| formula | space group | theory | remark | total magnetic moment per atom [μB per atom] |
|---|---|---|---|---|
| AuAl | P212121, No. 19 | r2SCAN | - | 0.00 |
| Y2CuTe4 | Fd-3m | r2SCAN | - | 0.00 |
| NiGeIrO6 | P312, No. 149 | r²SCAN+U | the magnetic order is undecided | 0.00 |
| Zn3ScN3 | R3m, No. 160 | r2SCAN | - | 0.00 |